{"compound": "SrLaZn4", "space_group": "P6/mmm", "method": "r²SCAN", "mean Bader charge (Sr) [e]": 1.36, "mean Bader charge (La) [e]": 1.30, "mean Bader charge (Zn) [e]": -0.67}
{"compound": "ZnInGaS4", "space_group": "I-4", "method": "r²SCAN", "electron mass (in the ab plane) [m_e]": 0.23, "electron mass (along c) [m_e]": 0.29}
{"compound": "FeCo2Pt6", "space_group": "C2/m", "method": "r²SCAN", "formation energy [eV per atom]": -0.2}
{"compound": "KLi6SbO6", "space_group": "R-3m", "method": "r²SCAN", "electron density of states mass [m_e]": 0.52, "effective density of conduction states at 300 K [per cm³]": 9.4e+18, "distance to the next conduction band [eV]": 3.29, "hole mass [m_e]": 1.8, "hole density of states mass [m_e]": 2.0, "effective density of valence states at 300 K [per cm³]": 7.1e+19}